[DFT (r2SCAN)] Ti2PtAl (space group P4/mmm): density of states N(E) averaged over approximately EF ± 0.2 eV = 1.021 states/eV per atom, mean Fermi velocity ⟨vF⟩ = 3.377 10⁵ m/s
[PW91] Zr2TaNbN4 (space group P-6m2): density of states N(E) averaged over approximately EF ± 0.2 eV = 0.406 states/eV per atom